{"compound": "tetragonal PbTe3", "space_group": "P4/nmm, No. 129", "system": "phosphorus on the tellurium site (next to 6 Te), substitution level 1/24", "method": "r2SCAN meta-GGA", "remark": "doubtful: the k-mesh, or the interpolation on it, may be too coarse", "density of states within about 0.4 eV of the Fermi energy [states/eV per atom]": 0.390}
{"compound": "tetragonal Pd9In2Sb", "space_group": "P4/mmm, No. 123", "system": "cadmium on the indium site, substitution level 1/8", "method": "HSE06 hybrid DFT", "density of states within about 0.4 eV of the Fermi energy [states/eV per atom]": 0.382}
{"compound": "Mg4Ir2GeSi", "space_group": "P-6m2", "system": "As substituting for Ge, 1 in 4", "method": "DFT (PBEsol)", "density of states within about 0.4 eV of the Fermi energy [states/eV per atom]": 0.230}
{"compound": "monoclinic Ti6RhNi5", "space_group": "C2/m, No. 12", "method": "r2SCAN meta-GGA", "density of states within about 0.4 eV of the Fermi energy [states/eV per atom]": 1.048}
{"compound": "hexagonal Ta2WVS8", "space_group": "P-6m2, No. 187", "system": "bismuth on the tantalum site, substitution level 1/6", "method": "r2SCAN+D3(BJ)", "density of states within about 0.4 eV of the Fermi energy [states/eV per atom]": 0.299, "spin polarization near the Fermi level [%]": -9.91, "largest atomic spin magnetic moment [Bohr magnetons]": 1.056}
{"compound": "rhombohedral Mg3Zn8Al", "space_group": "R3m, No. 160", "system": "tin on the aluminum site, substitution level 1/4", "method": "r2SCAN meta-GGA", "remark": "doubtful", "density of states within about 0.4 eV of the Fermi energy [states/eV per atom]": 0.255}
{"compound": "orthorhombic VZn5Pt3", "space_group": "Imm2, No. 44", "method": "r2SCAN meta-GGA", "density of states within about 0.4 eV of the Fermi energy [states/eV per atom]": 0.469, "spin polarization near the Fermi level [%]": 27.94, "largest atomic spin magnetic moment [Bohr magnetons]": 1.988}
{"compound": "tetragonal Mo2GeSi3", "space_group": "P4mm, No. 99", "system": "lead on the germanium site, substitution level 1/4", "method": "DFT-LDA", "density of states within about 0.4 eV of the Fermi energy [states/eV per atom]": 0.182}
{"compound": "PdNb2Te6", "space_group": "C2/m", "method": "HSE06 hybrid DFT", "density of states within about 0.4 eV of the Fermi energy [states/eV per atom]": 0.235}
{"compound": "rhombohedral Pd9Te17N", "space_group": "R3m, No. 160", "method": "DFT (PBEsol)", "density of states within about 0.4 eV of the Fermi energy [states/eV per atom]": 0.478}
{"compound": "rhombohedral Hf3VFe8", "space_group": "R3m, No. 160", "system": "neutral vanadium-on-hafnium antisite defect (next to 12 Fe and 4 Hf), 36 atoms per supercell", "method": "r2SCAN meta-GGA", "remark": "doubtful", "density of states within about 0.4 eV of the Fermi energy [states/eV per atom]": 0.714, "spin polarization near the Fermi level [%]": -32.58, "net spin magnetisation per cell [Bohr magnetons]": 40.77, "largest atomic spin magnetic moment [Bohr magnetons]": 2.521}
{"compound": "tetragonal Ca2Ir4NiP3", "space_group": "P-4m2, No. 115", "system": "neutral calcium vacancy, 30 atoms per supercell", "method": "r2SCAN meta-GGA", "density of states within about 0.4 eV of the Fermi energy [states/eV per atom]": 0.532}